A two-dimensional structure of ordered Mo0.5W0.5Te2 (space group C2/m, monoclinic) (2 layers) was studied in rev-vdW-DF2, where its E_vac − E_CBM equals 3.97 eV.